r2SCAN meta-GGA run on Sr2SiO3Cl2 in I4/m, (101) surface, ending in Sr over OCl finished: outward displacement of the outermost Sr atoms relative to the slab centre = -0.34 Å